Simulation summary

Compound & Symmetry & System & Method & Remark & Result \\
\hline
Mg$_5$Y$_3$ & Cmmm & Zn on the Mg site (site 3 of 3), 1 in 20 & HSE06 hybrid DFT & - & density of states N(E) averaged over approximately E$_F$ ± 0.4 eV 0.614 states/eV per atom \\
RhPtCuAl & F$\bar{4}$3m & Ir on the Pt site, 1 in 8 & r2SCAN+D3(BJ)+SOC & - & density of states N(E) averaged over approximately E$_F$ ± 0.4 eV 0.482 states/eV per atom \\
LaAuS$_2$ & Pc & - & DD-r2SCANH & - & computed largest gap near E$_F$ 3.019 eV; computed energy separation between the highest filled and lowest empty states 3.019 eV \\
CaHfNi$_2$ & P4/mmm & (110) facet, 6.8 Å film & OFR2 & doubtful: it includes the strain energy of another functional's geometry & surface energy σ 1.25 J/m^2 \\